DFT results

The (100) face of tetragonal ZrGa2Al (No. 119) (3.9 Å thick) was studied in MS-B86bl, where its work function φ equals 4.08 eV.
Within r2SCAN, hexagonal YRh2Zn3 (No. 191) is found to have a density of states within about 0.4 eV of the Fermi energy of 0.572 states/eV per atom.